short-circuited Mo(110)/HfO₂(001)/Mo(110) capacitor with a polar Pca2_1 film, 8 cation planes thick, bcc Mo strained to fit the film, abrupt single-domain model, polarization counted from cubic fluorite, with 1/2 H added for each outermost cation at its top interface, polarized toward the top interface, at the interface that the polarization points away from by r²SCAN+rVV10 (remark: not checked against measurements) -> distance between the film's outermost cation plane and the first electrode plane 2.79 Å, buckling Δz of the first electrode plane 0.26 Å, area-normalized Bader charge of the adjacent half-electrode 3.12 e/nm², mean O Bader charge (outermost O sites of the film) -1.24 e, Δz_max of the film's O beyond its outermost cations 1.49 Å
polar tetragonal (P4mm) PbTiO₃(001) slab between the (001) faces of two short-circuited iridium electrodes, 16 cation planes thick, ending in TiO2 below and PbO above, fcc Ir strained to fit the film, abrupt single-domain model, polarized away from the top interface, at the interface that the polarization points away from by r²SCAN+rVV10 (remark: not checked against measurements) -> distance between the film's outermost cation plane and the first electrode plane 2.58 Å, buckling Δz of the first electrode plane 0.23 Å, area-normalized Bader charge of the adjacent half-electrode 0.99 e/nm², mean O Bader charge (outermost O sites of the film) -1.12 e, Δz_max of the film's O beyond its outermost cations 0.45 Å
polar tetragonal (P4mm) PbZr₀.₅Ti₀.₅O₃(001) slab between the (001) faces of two short-circuited platinum electrodes, 16 cation planes thick, ending in (Zr,Ti)O2 below and PbO above, ordered alloy, fcc Pt strained to fit the film, abrupt single-domain model, polarized toward the top interface, at the interface that the polarization points away from by r²SCAN+rVV10 (remark: not checked against measurements) -> distance between the film's outermost cation plane and the first electrode plane 2.37 Å, buckling Δz of the first electrode plane 0.01 Å, area-normalized Bader charge of the adjacent half-electrode 1.33 e/nm², mean O Bader charge (outermost O sites of the film) -1.13 e, Δz_max of the film's O beyond its outermost cations 0.30 Å
(001)-oriented polar orthorhombic Hf₀.₅Zr₀.₅O₂ (space group Pca2_1) between short-circuited tantalum-terminated TaN(111) electrodes, 8 cation planes thick, ordered alloy, rock-salt TaN strained to fit the film, abrupt single-domain model, polarization counted from cubic fluorite, with 1/2 H added for each outermost cation at its top interface, polarized away from the top interface, at the interface that the polarization points toward by r²SCAN+rVV10 (remark: not checked against measurements) -> distance between the film's outermost cation plane and the first electrode plane 2.54 Å, buckling Δz of the first electrode plane 0.38 Å, area-normalized Bader charge of the adjacent half-electrode 1.37 e/nm², mean O Bader charge (outermost O sites of the film) -1.32 e, Δz_max of the film's O beyond its outermost cations 0.99 Å
polar tetragonal (P4mm) PbZr₀.₅Ti₀.₅O₃(001) slab between the (001) faces of two short-circuited palladium electrodes, 16 cation planes thick, ending in (Zr,Ti)O2 below and PbO above, ordered alloy, fcc Pd strained to fit the film, single domain, polarized away from the top interface, at the interface that the polarization points toward by r²SCAN+rVV10 (remark: not checked against measurements; an interface reacted) -> distance between the film's outermost cation plane and the first electrode plane 2.02 Å, buckling Δz of the first electrode plane 0.00 Å, area-normalized Bader charge of the adjacent half-electrode -1.84 e/nm², mean O Bader charge (outermost O sites of the film) -1.23 e, Δz_max of the film's O beyond its outermost cations -0.36 Å